Simulation summary

Crystal  Space group  Case  Method  Remark  Result  measured
trigonal W3MoSe7Te  P3m1  under uniaxial strain of +1% in the [1-100] direction  rev-vdW-DF2  -  lattice parameter along the a axis 3.355 angstrom; length of lattice vector c 26.40 angstrom; volumetric mass density 8.618 g/cm^3; mean distance to the closest neighbouring atom 2.561 angstrom; d_min(Se–first shell) 2.542 angstrom; d_max from Se to its first coordination shell 2.558 angstrom  -
tetragonal KNaGa2Te4  I422  -  PBEsol  -  lattice parameter along the a axis 8.284 angstrom; length of lattice vector c 6.839 angstrom; volumetric mass density 5.038 g/cm^3; mean distance to the closest neighbouring atom 2.844 angstrom; d_min(Ga–first shell) 2.652 angstrom; d_max from Ga to its first coordination shell 2.652 angstrom  -
Al3GaP4  P-43m  -  PET-MAD-S 1.6 (machine-learned potential)  -  volume per atom 20.5 Å3/atom  -
orthorhombic TiRuIr2O8  Pmmm  under biaxial strain of +2% in the (001) plane  MACE-MPA-0 (machine-learned potential)  -  volume per atom 11.3 Å3/atom  -
tetragonal MnPt5Ni6  P4/mmm  under biaxial strain of -1% in the (001) plane  r²SCAN  -  magnetic moment 0.89 μB per atom  -
rhombohedral MnNiTi2O6  R3  +1.12% shear deformation between [11-20] and [0001]  rigid-ion Morse (force field)  -  E_strain 0.229 meV per atom; stress in shear 0.613 GPa  -
rhombohedral GaF3 (gallium(III) fluoride)  R-3c  -  optB88-vdW  -  computed band gap 4.64 eV  band gap = 9.8 eV
cubic Sr2HfGeO6  Fm-3m  -  r²SCAN  -  directional harmonic mean hole mass ⟨1/mh*⟩⁻¹ 1.166 m₀  -
ScYGaN3  P3m1  -  PBE  -  effective mass of electrons 0.37 m₀  -
rhombohedral MgS2  R-3m  +1.5% shear deformation between [0001] and [1-100]  PBEsol  -  mean distance to the closest neighbouring atom 2.250 angstrom; d_min(Mg–first shell) 2.574 angstrom; d_max from Mg to its first coordination shell 2.588 angstrom  -
monoclinic NiPS3 (nickel hexathiohypodiphosphate)  C2/m  +3.6% shear deformation between [010] and [001]  rev-vdW-DF2  -  mean distance to the closest neighbouring atom 2.123 angstrom; d_min(S–first shell) 2.048 angstrom; d_max from S to its first coordination shell 2.053 angstrom  -
GeHf2O6  C2  -  mBJ  -  effective mass of electrons 1.26 m₀  -
orthorhombic GdScO3 (gadolinium scandium oxide)  Pnma  under uniaxial strain of +0.8% in the [010] direction  r²SCAN  -  directional harmonic mean hole mass ⟨1/mh*⟩⁻¹ 1.072 m₀; highest spin moment of any atom 6.754 Bohr magnetons  -
Li5TaSe5  C2/m  -  PBEsol  doubtful: it includes the strain energy of another functional's geometry  E_f -0.98 eV per atom  -
SnSSe  P3m1  P3m1 order with 10% unlike pairs  LDA  doubtful: it includes the strain energy of another functional's geometry  E_f -0.40 eV per atom  -
tetragonal Ba2AuInCl8  P4mm  -  PBE+D3(BJ)  -  volume per atom 29.0 Å3/atom  -